DFT results

crystal, symmetry, theory, energy of formation [eV per atom]
V6Mn5Ru, Immm, r2SCAN, -0.25
La2Pd5Ga4, Fmmm, r2SCAN, -0.81